Computed values

According to PBEsol, Os4Sb4Te3S in P1, triclinic has a calculated band gap of 0.76 eV. According to HSE06, a ScZrZn2(010) slab in Cmcm, orthorhombic (9.3 Å thick) has a calculated band gap of 0.00 eV. At the HSE03 level, HfTaSe in P4/nmm, tetragonal shows a calculated band gap of 0.00 eV. According to MS2, an Al5As3Sb2(010) slab in Cm, monoclinic (8.3 Å thick) has a calculated band gap of 1.23 eV. At the OFR2 level, ScIrGa in Pnma, orthorhombic shows a calculated band gap of 0.00 eV. According to HSE12s, the (001) surface of Sc3Au2Ga4 in C2/m (7.3 Å film) has a calculated band gap of 0.00 eV. According to HSE06, CdO (cadmium oxide) in Fm-3m, cubic has a calculated band gap of 0.86 eV. In the lab, CdO (Fm-3m) shows a band gap of 0.84 eV (rocksalt, 300 K, indirect). According to HSE06, ZnIn5Ga4 in C2/m, monoclinic has a calculated band gap of 0.00 eV.